Simulation summary

tetragonal SnO2 in P42/nmc, #137 by GGA-PBE → lowest optical phonon frequency at Γ (imaginary shown as negative) 92.23 1/cm
orthorhombic SnGeSi2O8 in Pmmm, #47 by rigid-ion Morse (force field) → lowest optical phonon frequency at Γ (imaginary shown as negative) -147.6 1/cm
AgInW2O8 in P2 by PET-OMAD-S+D3(BJ) (machine-learned potential) → lowest optical phonon frequency at Γ (imaginary shown as negative) 74.87 1/cm
anatase TiO2 in I41/amd, #141, 6 GPa by GGA-PBEsol → lowest optical phonon frequency at Γ (imaginary shown as negative) 152.0 1/cm, average high-frequency dielectric constant 6.706, directionally averaged long-wavelength refractive index 2.590, signed birefringence (nε − nω) -0.129 [experimental value: TiO2 (anatase, I41/amd) at ambient pressure: electronic permittivity 6.25 (single crystal, from square of refractive index), refractive index 2.52 (powder, pigment), size of the birefringence 0.0732 (at 589 nm, 298 K)]
tetragonal CdPbPF in P4/nmm, #129 by r2SCAN+rVV10+SOC → lowest optical phonon frequency at Γ (imaginary shown as negative) -37.74 1/cm
cubic InAs in Pa-3, #205 by GGA-PBEsol → lowest optical phonon frequency at Γ (imaginary shown as negative) 40.75 1/cm
SiGe in P-6m2, -1.5% biaxial strain in the (10-10) plane by PET-OMat-S (machine-learned potential) → lowest optical phonon frequency at Γ (imaginary shown as negative) 69.99 1/cm
hexagonal AlBNSb in P-6m2, #187, using the AlBNAs cell parameters by DFT-LDA → lowest optical phonon frequency at Γ (imaginary shown as negative) -365.0 1/cm